| crystal | symmetry | case | method | remark | specific surface energy [J m⁻²] |
|---|---|---|---|---|---|
| W$_8$Nb | I4/mmm | (100)-oriented surface, 19.0 Å film | DFT (PBEsol) | - | 4.35 |
| ordered Mg$_{0.2}$Cd$_{0.4}$Zn$_{0.4}$S | Imm2 | (010)-oriented surface, 7.9 Å film | DFT (r2SCAN) | - | 0.52 |
| Pd$_4$RhCa$_5$ | P4/mmm | (101)-oriented surface, 10.3 Å film | DFT (PBEsol) | - | 1.06 |
| In$_5$Rh$_6$La | Cmmm | (010)-oriented surface, 20.4 Å film | DFT (r2SCAN) | - | 1.35 |
| CoRuMgSi | F$\bar{4}$3m | (110)-oriented surface, 6.2 Å film | DFT (PBEsol) | - | 1.92 |
| Sr$_6$SeTe$_5$ | C2/m | (010)-oriented surface, 13.9 Å film | MACE-MPA-0 (machine-learned potential) | - | 0.57 |
| Au$_2$Pd | R$\bar{3}$m | (11$\bar{2}$0)-oriented surface, 5.7 Å film | DFT (PBEsol) | - | 1.48 |
| LaK$_3$Br$_6$ | R$\bar{3}$ | (11$\bar{2}$0)-oriented surface, 4.1 Å film | DFT (r2SCAN) | - | 0.25 |
| Ga$_2$Cu$_3$Y | P6$_3$/mmc | (10$\bar{1}$0)-oriented surface, 10.6 Å film | DFT-LDA | doubtful: it includes the strain energy of another functional's geometry | 2.03 |
| Ti$_6$CSb$_2$ | Fm$\bar{3}$m | (111)-oriented surface, 9.6 Å film | DFT-LDA | doubtful: it includes the strain energy of another functional's geometry | 1.71 |
| Pb$_2$SrF$_6$ | Immm | (001)-oriented surface, 6.2 Å film | SevenNet-l3i5+D3(BJ) (machine-learned potential) | - | 0.48 |
| GaB$_4$As$_5$ | Imm2 | (100)-oriented surface, 6.9 Å film | hybrid DFT (HSE06) | doubtful: it includes the strain energy of another functional's geometry | 1.12 |
| ordered Hf$_{0.5}$Ti$_{1.5}$Pd | P4mm | (110)-oriented surface, 6.6 Å film | r2SCAN+rVV10 | - | 2.33 |
| AgScCs$_2$F$_6$ | Fm$\bar{3}$m | (110)-oriented surface, 9.5 Å film | DFT (PBEsol) | - | 0.31 |
| SnCd$_2$Pb$_2$Se$_5$ | R$\bar{3}$m | (11$\bar{2}$0)-oriented surface, 6.3 Å film | SevenNet-0 (machine-learned potential) | - | 0.31 |
| BaWFeP2 | I-4m2 | (100) surface, 5.8 Å film | DFT (PBEsol) | - | 1.60 |
| CuNiTe | P4/nmm | (001)-oriented surface, 5.8 Å film | DFT (PBEsol) | - | 0.51 |
| InAu2SnBi | C2/m | (010) surface, 4.4 Å film | DFT (r2SCAN) | - | 0.46 |
| AlWNbTi | P4mm | (110)-oriented surface, 4.6 Å film | rev-vdW-DF2 | doubtful: it includes the strain energy of another functional's geometry | 2.44 |
| SnInAu | F$\bar{4}$3m | (110)-oriented surface, 9.3 Å film | PET-OMat-S (machine-learned potential) | - | 0.42 |
| AlB2-type yttrium diboride | P6/mmm | (10$\bar{1}$1)-oriented surface, 6.8 Å film | DFT (PBEsol) | - | 1.99 |
| Ca4Ir | I41/amd | (001) surface, 8.1 Å film | vdW-DF3-opt2 | doubtful: it includes the strain energy of another functional's geometry | 0.58 |
| GaPdRuHf | I$\bar{4}$m2 | (100)-oriented surface, 10.5 Å film | DFT (PBEsol) | - | 2.14 |
| calcium ruthenium trioxide (CaRuO$_3$) | R$\bar{3}$c | (11$\bar{2}$0)-oriented surface, 5.5 Å film | hybrid DFT (HSE06) | doubtful: it includes the strain energy of another functional's geometry | 1.28 |